VBe2KF8 (R-3, #148); r²SCAN+U; energy above the ground-state hull: 19 meV atom⁻¹; ρ_calc: 2.84 g/cm3
MgGe2VO6 (P2_1/c, #14); r²SCAN+U; relative change in magnetic moment per unit volumetric strain, (dM/M)/(dV/V): 0.17; bulk modulus −V(∂P/∂V): 121 GPa
NaPuVBr6 (P-31c); r²SCAN+U+rVV10; energy separation to the next valence band of the same spin: 0.00 eV; separation of the valence-band edges of the two spin channels: 1.68 eV
Au4SnSb (P1); r²SCAN; L* value: 86; CIE a*: 0.00; b*: -1; chroma C*: 1
Cs8I4Cl3F (R-3m); r²SCAN+rVV10; average Cs Bader charge: 0.83 e; average I Bader charge: -0.80 e; average Cl Bader charge: -0.86 e; average F Bader charge: -0.90 e
FeCo14Ge (P4/mmm); r²SCAN; iron 3d density of states at the Fermi energy per eV per iron atom: 0.63; cobalt 3d density of states at the Fermi energy per eV per cobalt atom: 0.61; germanium 4s density of states at the Fermi energy per eV per germanium atom: 0.057; germanium 4p density of states at the Fermi energy per eV per germanium atom: 0.24
Bi5In2Ca (I4/mmm, #139); r²SCAN+rVV10; shear modulus of elasticity: 9.4 GPa; E-modulus: 26.6 GPa; Poisson's ratio: 0.41; ρ_calc: 9.25 g/cm3; bulk modulus −V(∂P/∂V): 48.0 GPa; AU: 4.7
HgP2 (P21/c); r²SCAN; elastic constant C46: 5.7 GPa
CaBa3Ge2 (Ibam, #72); r²SCAN; shortest Ca–Ge bond length: 3.10 angstrom; shortest Ba–Ge bond length: 3.26 angstrom
Ga3Au2Mg3 (Cmcm, #63); r²SCAN; V/N: 19 Å^3/atom
W2CrCsO8 (P-3m1, #164); r²SCAN+U; largest local spin moment inside an integration sphere: 2.39 μ_B
Pd4MgLa2Si3 (P-4m2, #115); r²SCAN; shear modulus of elasticity: 39.0 GPa; E-modulus: 105 GPa; Poisson's ratio: 0.35; ρ_calc: 7.13 g/cm3; bulk modulus −V(∂P/∂V): 114 GPa; AU: 0.82
Sn2PtSr2 (C2/m, #12); r²SCAN; K0: 51 GPa
In2IrRhMg4 (P-6m2, #187); r²SCAN; formation energy from the elements: -0.4 eV/atom
RuFeCaSi2 (I-4m2, #119); r²SCAN with spin–orbit coupling; MAE/V: 0.47 MJ/m³; E_MAE: 0.24 meV per magnetic atom; anisotropy field: 3.6 T; magnetic hardness parameter: 2.35; theoretical limit of the magnetic energy product (BH)_max: 21 kJ/m³; spin part of the magnetisation: 0.33 T
Ac2BiNiO6 (C2/m); r²SCAN+U; Bi 6s orbital occupancy per atom: 1.4; Bi 6s-band center vs. EF (occupied states): -8.74 eV; Bi 6p orbital occupancy per atom: 1.2; Bi 6p-band center vs. EF (occupied states): -5.13 eV; Ni 3d orbital occupancy per atom: 8.2; Ni 3d-band center vs. EF (occupied states): -3.36 eV